Computed values

We ran DFT-PBEsol on the neutral Mn self-interstitial in CsMnCrF6 (space group P312, #149) (pure-element reservoirs, 27-atom supercell) and found that its ΔE_f is 3.20 eV.
We ran r2SCAN+D3(BJ) on a neutral vacancy on the P sublattice in a sheet of silicon phosphide (64-atom supercell, P-rich conditions) (remark: doubtful) and found that its ΔE_f is 3.10 eV.
When a neutral vacancy on the Zn sublattice in Ti2Pt2NiCuZn2 (space group P-4m2, #115) (pure-element reservoirs, 32-atom supercell) is calculated with DFT-PBEsol, the ΔE_f is 2.02 eV.
When neutral Pb on the Se site (next to 4 Pb and 2 Sn) in Pb5Sn2Se7 (space group P-1, #2) (pure-element reservoirs, 28-atom supercell) is calculated with PET-OMat-S (machine-learned potential), the ΔE_f is 2.45 eV.
When a neutral Al-on-Ta antisite (site 3 of 3) in Ta3CrAl2C2 (space group P3m1) (32-atom cell, from the pure elements) is calculated with DFT-PBEsol, the ΔE_f is 1.63 eV.
We ran r2SCAN+SOC on a neutral Ir-on-Zn antisite in Ir2ZnGa (space group Fm-3m) (32-atom cell, from the pure elements) (remark: doubtful) and found that its ΔE_f is 1.80 eV.
When neutral Ga on the Al site (4-fold site) in ordered SrAu2Ga0.5Al1.5 (space group P-4m2, #115) (pure-element reservoirs, 30-atom supercell) is calculated with PET-OMat-S (machine-learned potential), the ΔE_f is 0.07 eV.
We ran DFT (r2SCAN) on a neutral vacancy on the O sublattice in Ba2TiMoO6 (space group I4/mmm, #139) (pure-element reservoirs, 30-atom supercell) and found that its ΔE_f is 6.14 eV.